Crystal, Space group, Case, Method, Atomic volume [Å^3/atom]
LiBC4As4, P-43m, -, r2SCAN+D3(BJ)-ATM, 29.8
CaMnS2O8, C2/m, -, r2SCAN, 12.9
NaLiCdTiO4, I-4, "biaxial ε∥ = -1.5%, (001) plane", PBEsol, 13.2
Nb3W2, R-3m, -, vdW-DF3-opt2, 16.9
TiW, P4/nmm, -, r2SCAN, 16.3
Ta2Re2S7Se, P3m1, -, rVV10, 19.6
SrCdSSe, R3m, -, PET-OMat-S+D3(BJ) (machine-learned potential), 24.7
Zn4S3Te, I-42m, -, Stillinger-Weber (force field), 22.1